{"formula": "Zr4CoAl", "sg": "I422", "xc": "r2SCAN", "unscreened plasma energy of free electrons [eV]": 2.49, "least unscreened plasma energy over polarisations [eV]": 2.07, "lowest plasmon [eV]": 16.53, "plasmonic quality −ε1/ε2 at 633 nm": 0.28, "sunlight absorbed by an opaque piece [%]": 36, "daylight through a 10 nm film [%]": 24}
{"formula": "Mg8Au2Ga3", "sg": "Cmmm", "xc": "r2SCAN", "unscreened plasma energy of free electrons [eV]": 4.94, "least unscreened plasma energy over polarisations [eV]": 4.43, "lowest plasmon [eV]": 11.35, "plasmonic quality −ε1/ε2 at 633 nm": 1.2, "sunlight absorbed by an opaque piece [%]": 24, "daylight through a 10 nm film [%]": 25}
{"formula": "Ni2Te", "sg": "P-3m1", "xc": "r2SCAN+rVV10", "unscreened plasma energy of free electrons [eV]": 3.85, "least unscreened plasma energy over polarisations [eV]": 1.45, "lowest plasmon [eV]": 16.85, "plasmonic quality −ε1/ε2 at 633 nm": 0.03, "sunlight absorbed by an opaque piece [%]": 45, "daylight through a 10 nm film [%]": 30}
{"formula": "MoFeRh2", "sg": "I4/mmm", "xc": "r2SCAN", "unscreened plasma energy of free electrons [eV]": 5.99, "least unscreened plasma energy over polarisations [eV]": 5.86, "lowest plasmon [eV]": 9.46, "sunlight absorbed by an opaque piece [%]": 35, "daylight through a 10 nm film [%]": 10, "width of hyperbolic range [eV]": 0.00}
{"formula": "YScAg2", "sg": "Fm-3m", "xc": "r2SCAN", "unscreened plasma energy of free electrons [eV]": 4.85, "lowest plasmon [eV]": 11.38, "plasmonic quality −ε1/ε2 at 633 nm": 0.63, "sunlight absorbed by an opaque piece [%]": 39, "daylight through a 10 nm film [%]": 53, "mean interband ε2 from 800 to 2500 nm": 26}
{"formula": "CaPtIn3", "sg": "I4mm", "xc": "r2SCAN", "unscreened plasma energy of free electrons [eV]": 5.96, "least unscreened plasma energy over polarisations [eV]": 5.83, "lowest plasmon [eV]": 11.45, "plasmonic quality −ε1/ε2 at 633 nm": 0.18, "sunlight absorbed by an opaque piece [%]": 36, "daylight through a 10 nm film [%]": 25}
{"formula": "Pd6CuAg2", "sg": "C2/m", "xc": "r2SCAN", "unscreened plasma energy of free electrons [eV]": 4.06, "least unscreened plasma energy over polarisations [eV]": 3.37, "plasmonic quality −ε1/ε2 at 633 nm": 0.56, "sunlight absorbed by an opaque piece [%]": 33, "daylight through a 10 nm film [%]": 25, "width of hyperbolic range [eV]": 0.00}
{"formula": "ordered WMnFeGa0.5Al0.5", "sg": "P-4m2", "xc": "r2SCAN", "unscreened plasma energy of free electrons [eV]": 3.03, "least unscreened plasma energy over polarisations [eV]": 1.61, "lowest plasmon [eV]": 21.21, "sunlight absorbed by an opaque piece [%]": 42, "daylight through a 10 nm film [%]": 20, "width of hyperbolic range [eV]": 0.00}
{"formula": "CaPt6B3", "sg": "Cm", "xc": "r2SCAN", "unscreened plasma energy of free electrons [eV]": 3.45, "least unscreened plasma energy over polarisations [eV]": 2.85, "plasmonic quality −ε1/ε2 at 633 nm": 0.23, "sunlight absorbed by an opaque piece [%]": 39, "daylight through a 10 nm film [%]": 23, "width of hyperbolic range [eV]": 0.00}
{"formula": "HfNbSb", "sg": "Pmmn", "xc": "r2SCAN", "unscreened plasma energy of free electrons [eV]": 2.62, "least unscreened plasma energy over polarisations [eV]": 2.07, "lowest plasmon [eV]": 18.95, "sunlight absorbed by an opaque piece [%]": 45, "daylight through a 10 nm film [%]": 20, "width of hyperbolic range [eV]": 0.00}
{"formula": "Au2SnBi", "sg": "Pm", "xc": "r2SCAN", "unscreened plasma energy of free electrons [eV]": 7.80, "least unscreened plasma energy over polarisations [eV]": 7.03, "lowest plasmon [eV]": 10.80, "plasmonic quality −ε1/ε2 at 633 nm": 1.1, "sunlight absorbed by an opaque piece [%]": 21, "daylight through a 10 nm film [%]": 20}
{"formula": "MnCo5", "sg": "P4/mmm", "xc": "r2SCAN", "unscreened plasma energy of free electrons [eV]": 6.19, "lowest plasmon [eV]": 15.43, "plasmonic quality −ε1/ε2 at 633 nm": 0.11, "sunlight absorbed by an opaque piece [%]": 35, "daylight through a 10 nm film [%]": 24, "width of hyperbolic range [eV]": 0.00}